Simulation summary

Mo8NbSi6V (#5), Nb(Mo)^0 center, 32 atoms/cell
functional: DFT-PBEsol
N(E) within ~0.4 eV of EF: 0.613 states/eV per atom

Ca3LaZn8 (#143), Vac(Ca)^0 center (next to 3 Ca, 1 La and 12 Zn), 36-atom cell, chemical potentials of the pure elements
functional: DFT-PBEsol
formation energy: 1.35 eV

(10-10) KRhSe2 surface (#164), slab thickness = 6.6 Å
functional: DFT-PBEsol
EA: 4.21 eV

Ge5Ni4SiSn2Sr4 (#8)
functional: HSEsol
calculated band gap: 0.00 eV

MgCu2SiS4 (Pmn21), Cr substituting for Si, 1 in 4
functional: PBEsol+SOC
total spin magnetic moment of the cell: 1.998 Bohr magnetons
maximum local spin moment: 2.078 Bohr magnetons
maximum on-site orbital magnetic moment (absolute value): 0.027 Bohr magnetons

AgCuHfIn, thin film exposing the (110) face, around 14 angstroms thick, outermost silver swapped out for gold
functional: DFT-r2SCAN
N(E) within ~0.2 eV of EF: 0.387 states/eV per atom

Al15Co16W (#225)
functional: DFT-r2SCAN
a-axis lattice constant: 11.38 Å

(010) IrP2 surface (#14), slab thickness = 5.8 Å
functional: DFT-r2SCAN
IP: 5.46 eV

Au3CuIn2Sn6 (P-3m1), (10-10) surface, 11.4 Å film
functional: DFT-HSE06
remark: doubtful: it includes the strain energy of another functional's geometry
surface energy γ: 0.53 J m-2

(100) AgIn8 surface (#139), slab thickness = 4.9 Å
functional: DFT (LDA)
E_vac − EF: 4.39 eV

Fr2Pd3Te4 (Fmmm), Ba substituting for Fr, 1 in 8
functional: BEEF-vdW
remark: doubtful: it includes the strain energy of another functional's geometry
ΔE_sub: -0.34 eV

(110) AuS4V2 surface (#44), slab thickness = 6.1 Å
functional: DFT-HSE06
remark: doubtful: it includes the strain energy of another functional's geometry
surface energy γ: 0.85 J m-2

Au2ORb4 (#12), Vac(Au)^0 center, 35 atoms/cell
functional: DFT-r2SCAN
calculated largest energy gap near the Fermi level: 0.843 eV
calculated HOMO-LUMO energy gap ΔEHL: 0.000 eV

HfTi5Nb2N8 (I4/mmm)
functional: PBEsol+DMFT
largest local d moment surviving at long times in the paramagnet: 0.108 Bohr magnetons
maximum instantaneous local moment of a d shell: 1.585 Bohr magnetons

Ba2HfO8Zr2 (#12)
functional: DFT-r2SCAN
θD from elastic constants: 347.6 K

ordered WSe1.5Te0.5, 2D sheet
functional: DFT-r2SCAN
remark: doubtful
EA: 5.12 eV